Computed values

Compound, Space group, Case, Functional, Remark, Result
orthorhombic SrMg₂Pd, "Cmcm, No. 63", "La_Sr, 1/8 substitution", r²SCAN, -, mean dopant-site bond length (CN = 13) 3.469 Å; relative variation of the volume per atom -1.145 %
Ti2Ta2NbRu5, P4/mmm, "Fe substituting for Ru (13-fold site), 1 in 20", r²SCAN, doubtful: the result may have an error that comes from the set-up or the analysis, mean dopant-site bond length (CN = 13) 2.883 Å